DFT results

crystal; space group; system; method; surface energy [J/m^2]
(111) CaF2-type platinum dialuminide surface; -; outermost layer Al, subsurface Pt; DFT-r2SCAN; 1.29
(10-11) rhombohedral PtGaO2 surface; R-3m, No. 166; outermost layer a half-occupied layer of Ga, subsurface O; DFT-r2SCAN; 2.05
monoclinic cobalt metagermanate (CoGeO3); C2/c, No. 15; (010) slab, outermost layer 2 O, subsurface Co; r2SCAN+U; 0.95
(001) tetragonal In2GeSe surface; I-42d, No. 122; outermost layer a half-occupied layer of In, subsurface GeSe; r2SCAN+rVV10; 0.75